Computed values

HSE predicts that N1 Sn1 Ti3 (Cmcm, orthorhombic) has an energy of formation of -1.05 eV per atom.

r²SCAN+D4 gives C18H10Te2 (P21/c, monoclinic) an energy of formation of 0.06 eV per atom.

r²SCAN gives ordered BaI1.5Br0.5 (P-3m1, trigonal) an energy of formation of -2.19 eV per atom.

MS0 predicts that Ag6 Cd1 Mg5 (Immm, orthorhombic) (remark: doubtful: it includes the strain energy of another functional's geometry) has an energy of formation of -0.29 eV per atom.

GGA-PBEsol gives Au8 In1 (I4/mmm, tetragonal) an energy of formation of -0.07 eV per atom.

r²SCAN predicts that Cu2CdSiTe3S (Pc) has an energy of formation of -0.31 eV per atom.

HSE gives C2 Cu1 Ge1 Mo4 (P-6m2, hexagonal) an energy of formation of 0.05 eV per atom.

MS0 gives V5S4Se6 (P3m1) (remark: doubtful: it includes the strain energy of another functional's geometry) an energy of formation of -0.74 eV per atom.

MACE-MPA-0+D3(BJ) (machine-learned potential) gives La2SeO5 (Aem2) an energy of formation of -2.81 eV per atom.

GGA-PBEsol gives Al1 As1 In2 O6 (R3, rhombohedral) an energy of formation of -1.78 eV per atom.

GGA-PBEsol gives Al2 Co1 Fe1 Ir2 Mn2 (P-4m2, tetragonal) an energy of formation of -0.40 eV per atom.

r²SCAN gives P1 Rb1 Tl1 (C2/m, monoclinic) an energy of formation of -0.29 eV per atom.

When Al3 Cr1 (phase not stated) is measured, the formation enthalpy is -12 kcal/mol, or -0.13 eV/atom (298 K). GGA-PBEsol gives Al3 Cr1 (I4/mmm, tetragonal) an energy of formation of -0.14 eV per atom.

DFT-LDA gives Cu4In3Sn3 (P3m1) (remark: doubtful: it includes the strain energy of another functional's geometry) an energy of formation of -0.01 eV per atom.

HSE gives NaHg2GaS4 (I-42m) an energy of formation of -0.63 eV per atom.

r²SCAN+SOC predicts that PtPdLiGa (P4mm) has an energy of formation of -0.62 eV per atom.